At the PBEsol level, S substituting for I in a sheet of MgBrI (1 in 12) shows a lattice constant a of 3.929 Å, a height between the outermost atoms of 3.361 Å, a mean distance from the doped site to its 3 nearest neighbours of 2.432 Å and a change in area per atom of -2.713 %.
At the PBE level, a (100) slab of beta-AgMgSb (8.9 Å film) shows a mean distance to the nearest neighbour of 2.837 Å, a distance between the film's outermost nuclei of 7.953 Å and a shortest distance between two atoms of 2.796 Å.
At the WC level, rhombohedral barium titanate shows a computed band gap of 2.2 eV. Experiment gives BaTiO3 (tetragonal, P4mm) a band gap of 3.26 eV (298 K).
At the PBE level, a (100) slab of tetragonal LaMnSi [P4/nmm] (8.0 Å film) shows a surface energy of 1.2 J/m².
According to PBEsol, Va_Ti^{0} in orthorhombic TiSi3C4 [Pmm2] (32-atom cell, from the pure elements) has a formation energy of 6.4 eV.
At the PBEsol level, a (010) surface slab of ordered Hf0.5Ti0.5Si (about 10 Å thick (on the ordered crystal's own axes), with Ta for the outermost Hf) shows a net magnetic moment of 0.0 μB per atom.
According to LDA, a (001) slab of cubic zirconium oxysulfide (11.5 Å film) has an electron affinity of 3.2 eV.
According to SevenNet-0 (machine-learned potential), Sb_Ge (site 3 of 4) in triclinic Ge2Si [P-1] (1 in 16) has a substitution energy of 0.5 eV.
According to WC, a (110) slab of orthorhombic Ru2CoCu [Pmmm] (8.4 Å film) (remark: doubtful: it includes the strain energy of another functional's geometry) has a surface energy of 2.2 J/m².
At the PBE level, a neutral In vacancy in InPS4 [I-4] (30-atom cell, from the pure elements) shows a formation energy of 3.9 eV.
At the PBE level, a (11-20) slab of rhombohedral ordered Si0.5Ge0.25Sn0.25 [R3m] (8.2 Å film, hydrogen-capped) shows a distance between the film's outermost nuclei other than H of 6.494 Å and a shortest distance between two atoms other than H of 2.380 Å.
At the PBE level, a (11-20) slab of trigonal Ge5Si [P3m1] (4.0 Å film, hydrogen-capped) shows a surface energy relative to the bulk and H2 molecules of 0.283 J/m².
According to PBE+D3, a (100) slab of β-NaFeO2-type zinc germanium nitride (13.8 Å film) has an electron affinity of 4.1 eV.
At the PBE+D3(BJ) level, a freestanding sheet of monoclinic InAsS4 [P2/m] (2 layers) shows a work function of 6.1 eV.
According to r²SCAN+D3(BJ)-ATM, P substituting for S (site 1 of 3) in W4Se5S3 [Cm] (1 in 6) (remark: doubtful: it includes the strain energy of another functional's geometry) has a substitution energy of 1.9 eV.
At the r²SCAN level, hexagonal MgGdGa [P-62m] shows a largest spin moment on one atom of 7.087 μB.